DFT results

HSE06 gives Ta2Si [I4/mcm] (+1.2% biaxial strain in the (110) plane) a calculated band gap Eg of 0.0 eV. When unstrained Ta2Si (I4/mcm) is measured, the band gap is 0 eV (metallic, no gap).

HSE06 gives AlAsO4 [#82] (under biaxial strain of +3% in the (001) plane) a calculated band gap Eg of 6.4 eV.

HSE06 predicts that RaCd2Sb2 [#164] (under 6 GPa) has a calculated band gap Eg of 0.8 eV.

PBEsol gives TiTaSi [I4/mmm] (remark: doubtful: it relaxed to a cell whose proportions differ from the given one's by over 8%) a calculated band gap Eg of 0.0 eV.